Q: What does hybrid DFT (HSE06) give for In3GaAl2As6 [Cm]?
A: The calculated band gap is 1.23 eV.

Q: What does mBEEF give for orthorhombic CaRhFeAsP [No. 44] ([010]–[001] shear strain: +1.5%)?
A: The calculated band gap is 0.00 eV.

Q: What does hybrid DFT (HSE06) give for B20 CoSi (+2% uniaxial strain parallel to [111])?
A: The calculated band gap is 0.00 eV.

Q: What does DFT (PBEsol) give for orthorhombic NbCo5 [No. 65] (antiferromagnetic order between adjacent (100) planes)?
A: The calculated band gap is 0.00 eV.

Q: What does LAK give for WC-type ZrTe (-2.4% uniaxial strain parallel to [11-20])?
A: The calculated band gap is 0.00 eV.

Task: estimate the hybrid DFT (HSE06) result for tetragonal HfTaGe [No. 129] (at a pressure of 7.5 GPa).
Answer: calculated band gap 0.00 eV

Q: What does DFT-LDA give for Cr2Ir [Fd-3m]?
A: The calculated band gap is 0.00 eV.

Q: What does r2SCAN+D3(BJ)-ATM give for triclinic C2H6N10S2 [No. 2]?
A: The calculated band gap is 2.52 eV.

Task: estimate the hybrid DFT (HSE06) result for tetragonal ordered GaAs0.2Sb0.8 [No. 82].
Answer: calculated band gap 0.86 eV
Experimentally, GaAs0.2Sb0.8 (alloy, F-43m) has a band gap of 0.68 eV (polycrystal, 300 K, optical).

Q: What does hybrid DFT (HSE06) give for rhombohedral PtZn2Cu4 [No. 160] (in the NiZn2Cu4 lattice)?
A: The calculated band gap is 0.00 eV.

Task: estimate the DFT (PBEsol) result for tetragonal SrWNiAs2 [No. 119].
Answer: calculated band gap 0.00 eV

Q: What does HSEsol give for D022 VAl3 ([100]–[001] shear strain: +2.4%)?
A: The calculated band gap is 0.00 eV.

Task: estimate the DFT (r2SCAN) result for an atomically thin sheet of As2Se3 (in-plane εxx = εyy = +2.4%).
Answer: calculated band gap 0.63 eV

Task: estimate the DFT (PBEsol) result for rhombohedral Sc2Ir3In2 [No. 160].
Answer: calculated band gap 0.00 eV

Task: estimate the OFR2 result for In3IrO [R-3c].
Answer: calculated band gap 0.00 eV

Task: estimate the hybrid DFT (HSE06) result for Hf4IrNi3 [R-3m] (on the lattice of Ti4IrNi3).
Answer: calculated band gap 0.00 eV

Task: estimate the PBE0 result for tetragonal Cu2HgSnTe4 [No. 121] (biaxially strained by +3% in the (100) plane) (remark: doubtful: the run may have ended in a false, metastable or unconverged electronic or spin state).
Answer: calculated band gap 0.20 eV

Q: What does HISS give for C4H6N10 [P21/c]?
A: The calculated band gap is 2.71 eV.

Q: What does MS-B86bl give for hexagonal MnTe2 [No. 186]?
A: The calculated band gap is 0.00 eV.

Q: What does OFR2 give for trigonal Sr3NbFe2Se9 [No. 164]?
A: The calculated band gap is 0.00 eV.

Task: estimate the DFT (PBEsol) result for Ge10SiC [Cm] (at 4 GPa).
Answer: calculated band gap 0.00 eV

Q: What does DFT (PBEsol) give for tetragonal HgCoC4N4Se4 [No. 82] (biaxially strained by +1.6% in the (001) plane, cell otherwise fixed) (remark: doubtful: it relaxed to a cell whose proportions differ from the given one's by over 8%)?
A: The calculated band gap is 0.87 eV.

Task: estimate the r2SCAN+rVV10 result for Zr6CO2 [P-31m].
Answer: calculated band gap 0.00 eV

Q: What does TM give for tetragonal Sc3CoAg2 [No. 123]?
A: The calculated band gap is 0.00 eV.